## the reaction cyclo[C(CH2)CHCHCHCHCH]* → cyclo[C(CH)CHCHCHCHCH]* + H* on Mo(110)
RPBE//rev-vdW-DF2 results
reaction barrier measured from the adsorbed reactant: 0.88 eV

## reaction Ru(acac)* → Ru(CH3C(O)CHC(CH2)O)* + H* on Ru(0001), acac: acetylacetonate
rev-vdW-DF2 results
remark: this method missed its lab check
reaction barrier measured from the adsorbed reactant: 0.23 eV